Calculations on alpha-quartz O2Si (partner: Ag(001), face: (1 0 0)) with r2SCAN+rVV10 yield a work of adhesion to Ag(001) (r2SCAN+rVV10) of 1.10 J/m², a wetting ratio with the silver (001) surface calculated using r2SCAN with the rVV10 van der Waals correction of 0.43 and an excess energy per unit area of the interface with silver (001) at the r²SCAN+rVV10 level of 2.70 J/m². With r2SCAN+rVV10, we obtain for Cu2Mg9S10 [P-3m1] (partner: Ag(001)) a work of adhesion to Ag(001) (r2SCAN+rVV10) of 1.66 J/m².